1. AgAlGeS4 (space group I-4): r2SCAN lowest zone-center optical phonon frequency (negative if imaginary) 60.34 cm-1, lowest photon energy hν with α ≥ 10 μm⁻¹ 3.174 eV, power reflection coefficient at 589 nm 19.24 %, n at 589 nm 2.563, absorption index k at 589 nm 0.000, n at 193 nm 2.261
2. orthorhombic TaMn₄PtC₂ (space group Immm): MACE-MPA-0 (machine-learned potential) lowest zone-center optical phonon frequency (negative if imaginary) 48.12 cm-1
3. orthorhombic Ca₂SbPO₆ (space group Cmcm): PET-OMat-S (machine-learned potential) lowest zone-center optical phonon frequency (negative if imaginary) -93.42 cm-1
4. trigonal CoAu₂NiIn (space group P3m1): MACE-MPA-0 (machine-learned potential) lowest zone-center optical phonon frequency (negative if imaginary) -30.10 cm-1